Simulation summary

At the ωB97M-V//ωB97X-D3(BJ) level, the ligand-exchange pathway from NiCl₂ + SiH₂I₂ to NiClI + SiH₂ClI in the gas phase shows a Eckart tunneling factor at the highest transition state (100 °C) of 1, a Eckart tunneling factor at the highest transition state (200 °C) of 1, a Eckart tunneling factor at the highest transition state (300 °C) of 1 and a Eckart tunneling factor at the highest transition state (400 °C) of 1.
At the HSE06 level, interstitial W inside the layer in free-standing monolayer 2H-WTe2 (remark: a charge is only barely stable; such values missed their lab check) shows a transition level above valence band (0/-1) of 1.38 eV, a transition level below conduction band (0/-1) of 0.15 eV and a transition level relative to the vacuum level (0/-1) of -3.62 eV.
According to rev-vdW-DF2, the band of the Al-N stretch of NH2 bonded to Al (4 modes per cell) at the reacting site after the step N-H* + N-Hf(NH2)3* → (N)2Hf(NH2)2* + NH3 (earlier: HfCl4 binds at N-H and loses Cl as HCl, then NH3 replaces the grafted group's Cl with NH2, releasing HCl (three times)) on AlN(10-10), with one NH2 on each top Al and one H on each top N (0.9 nm² cell) (remark: not checked against measurements; the product may have lower forms) has an infrared intensity (per cell, field normal to the surface) of 50 km/mol.
According to r²SCAN+rVV10, a shorted capacitor of wurtzite Al0.67Sc0.33N (0001) on Al(111) and under Ru(0001) (8 cation planes thick, ordered alloy with zigzag chains of the rarer cation, fcc Al and hcp Ru strained to fit the film, abrupt single-domain model, polarized away from the top interface, planes counted from the interface that the polarization points away from) (remark: not checked against measurements) has an out-of-plane polar cation-anion offset in cation plane 7 of 0.48 Å and an out-of-plane polar cation-anion offset in cation plane 8 of 0.53 Å.
According to PBEsol on HSE06 geometries, Pd_Ge in argutite (germanium dioxide) (charge -1, spin 1/2, about C2h symmetry, nucleus: O with 2 Ge at 1.80 Å and 1 Pd at 2.08 Å, 2.08 Å from the atom with the most spin, mean of 2 alike) has an isotropic ¹⁷O hyperfine coupling a of -143 MHz, an axial ¹⁷O hyperfine coupling b (A∥ = a + 2b) of -16.5 MHz, a quadrupole coupling eQVzz/h of ¹⁷O of 7.59 MHz and a net spin on the atom (in its Voronoi cell) of 0.111 electrons.
According to RPBE on r²SCAN geometries, Fe_Al in Al₃Ru₂ (#139) (most stable of the symmetry-inequivalent sites, chemical-potential limits from the pure elements or the onset of spontaneous vacancies, other compounds neglected) (remark: not checked against measurements) has a solution energy (Ru-rich, Fe from bulk Fe) of 0.30 eV and a solution energy (Al-rich, Fe from bulk Fe) of 1.43 eV.
According to HSE06, the Mn_Ga–B_Ga pair in wurtzite gallium nitride (charge -1, spin 5/2, about C1 symmetry, nucleus: Ga with 4 N at 1.90 to 1.97 Å, 3.2 Å from the atom with the most spin) has a quadrupole coupling eQVzz/h of ⁶⁹Ga of -12.7 MHz, a field-gradient asymmetry η of 0.28, a net spin on the atom (in its Voronoi cell) of 0.010 electrons, a net s spin on the atom (in its PAW sphere) of 0.002 electrons, a net p spin on the atom (in its PAW sphere) of 0.003 electrons and a net d spin on the atom (in its PAW sphere) of 0.003 electrons.
According to PBEsol on r²SCAN+rVV10 geometries, a free-standing (100) film of 6 cation layers cut from polar orthorhombic (Pca21) HfO2 (polar axis c, 1×2 cell, bare, doped with 2 Nd for Hf and 1 O vacancy per 51 Å² cell, dopants in the middle layers) (remark: not checked against measurements; the doped film is only metastable; includes a rearrangement of a face) has a solution energy (taking up hexagonal Nd2O3 and giving off monoclinic HfO2) of 0.787 eV per Nd and a magnitude of the change on doping in the vacuum-level step of 0.70 eV.